First-principles data

Formula  Space group  System  Method  Remark  Result
LiAgSO4  I-4, tetragonal  -  DFT-LDA  -  average electron effective mass 0.63 m_e
La2Ni3Ge  P-6m2, hexagonal  -0.5% biaxial strain in the (0001) plane  hybrid DFT (HSE06)  -  average DOS within approximately ±0.2 eV of the Fermi level 0.432 states/eV per atom; strain energy 0.485 meV/atom; avg. in-plane stress (+ = tension) -0.987 GPa
LiSePS  Pm, monoclinic  -  hybrid DFT (HSE06)  without LO-TO splitting  maximum zone-center phonon frequency (no LO-TO splitting) 538 1/cm
MgLaAg2Al  I-4m2, tetragonal  on the lattice of MgLaCu2Al  optB88-vdW  -  average DOS within approximately ±0.2 eV of the Fermi level 0.795 states/eV per atom